Simulation summary

1. wurtzite-type AlN with zinc substituted on 4.17% and silicon on 4.17% of the cation sites, zero external stress, random alloy modelled by one Al44Zn2Si2N48 SQS, no domain walls: LDA (remark: not checked against measurements) elastic modulus C11 392 GPa, elastic modulus C12 143 GPa, elastic modulus C13 112 GPa, elastic modulus C33 375 GPa, elastic modulus C44 113 GPa